Simulation summary

Mo1 Si2 (I4/mmm, No. 139), S at the Si position | r2SCAN | relaxation volume in a 225-site supercell: 0.7 Å3 | minimum interatomic distance between the defect atom and Mo: 2.53 angstrom | off-centre displacement of the S defect atom from its site: 0.06 angstrom | QTAIM charge of the S defect atom: -0.89 e
monoclinic ZrO$_2$ (P2$_1$/c, No. 14), Sn at the Zr position, charge-state-specific ground-state geometry | r2SCAN (remark: not checked against measurements) | relaxation volume in charge state -2 with the Fermi level at the valence band maximum: 15.5 Å3 | relaxation volume (charge state -2, electron reservoir at the CBM): 15.2 Å3 | formation energy shift per percent of tensile biaxial (001) strain, q = -2, at E$_F$ = E$_V$: -255 meV/% | slope of defect formation energy vs. tensile strain, uniaxial stress along [100], charge -2, Fermi level at the valence band edge: -152 meV/%